clean silicon (001) 2×1 surface under an equibiaxial in-plane strain of +1.5%, reaction Ge2H6(g) → GeH3* + GeH3* (dissociative adsorption; the two halves go to facing atoms of two dimer rows) at whichever two nearby dimer atoms give the lowest path (bare Si and bare Si), 2.44 nm² cell | HSE06-D3(BJ)//r2SCAN+rVV10 (remark: not checked against measurements; the path was followed in a higher electronic state) | energy of the product relative to the separated reactants -2.48 eV
alpha-Al2O3, Ta in an interstitial position, with the pure elements as reservoirs | r2SCAN with HSE06 band edges (remark: a lower state may be missing; the guest may have taken a host atom's site; an unsure finite-size correction; not checked against measurements) | defect formation energy at mid-gap 8.07 eV | favored charge state for the Fermi level at the gap center 4 e
dissociative (e,2e) reaction of gas-phase MoH3 leading to neutral MoH2 and the H⁺ ion | ωB97M-V//ωB97X-D3(BJ) (remark: not checked against measurements) | thermochemical threshold at 0 K 15.91 eV
monoclinic HfO2 (space group P21/c), P on O's site, charge 0, spin 1/2, on the O site with 3 Hf at a mean 2.08 Å, about C1 symmetry, nucleus: O with 3 Hf at 2.06 to 2.17 Å, 2.59 Å from the atom with the most spin | DD-PBE0 on HSE06 geometries (remark: this charge is never the stable one) | ¹⁷O A_iso -13.3 MHz | ¹⁷O anisotropic HFCC A_aniso (A∥ = A_iso + 2A_aniso) -5.85 MHz | local spin population from Voronoi analysis 0.036 electrons
CH3CH2CH2C* → CH3CH2CHC* + H* on the Si-terminated tetragonal WSi2(112) surface | rev-vdW-DF2 (remark: not checked against measurements) | reaction energy relative to isolated adsorbed species, without coadsorbate interactions 0.12 eV
reaction Rh(hfac)(CO)2* + O* → Rh(CO)2* + CF3C(O)2CHC(CF3)O* on Rh(211), hfac: hexafluoroacetylacetonate | optB88-vdW//rev-vdW-DF2 (remark: the same calculation in rev-vdW-DF2 missed its lab check; the path may rise further; the barrier may be too low, as DFT didn't follow the whole path; a much lower path may exist; only an estimate, as no saddle converged) | ΔE‡ from the separately adsorbed reactants 1.33 eV
Mo(110) surface with a 1/2 ML (2×1) oxygen overlayer in threefold sites, surface Mo atom (bonded to 2 O, H and 10 Mo; 1.1 Å below the adsorbate-free surface's top heavy atom) beside reacted HF (split into F (on Mo) and H (on Mo)), coverage 0.89 per nm² | RPBE ΔSCF on r2SCAN+rVV10 geometries (remark: its lab check passed, but had no case like this; other products may be lower) | Mo 3d5/2 core-level binding energy relative to EF (calibrated against one experimental peak) 228.28 eV | Mo 3d5/2 chemical shift referenced to the substrate's own Mo 3d5/2 line 0.38 eV
hydroxylated m-ZrO2(-111) with 4.5 × 10¹⁴ bridging OH/cm², bis(ethylcyclopentadienyl)ruthenium adsorbed on a full inhibitor layer of ethanol (bound by EtOH + OH* → C2H5O* + H2O; 4.5 per nm²), less one molecule per cell,, 1.33 nm² cell | transition-state theory on rev-vdW-DF2//r2SCAN+rVV10 (remark: not checked against measurements; with estimated vibrations) | Ea(molecular desorption, 250 °C) in the Arrhenius rate law 0.62 eV | base-10 logarithm of the rate constant for desorption of the intact molecule in s⁻¹ at 150 °C 10.8 | base-10 logarithm of the rate constant for desorption of the intact molecule in s⁻¹ at 250 °C 12.3